First-principles data

Nb at the Zr position in CsZr$_{2}$Cl$_{9}$ (P2/c, No. 13) was studied in the study of a defect in HSE06 (on r2SCAN+rVV10's structures), where its E$_{C}$ − E$_{D}$ of the dopant (HSE06) equals 2.45 eV, its HSE06 defect acceptor level above the VBM equals 4.25 eV and its ionisation energy of the defect's deepest level with respect to the nearer band edge (HSE06) equals 2.28 eV.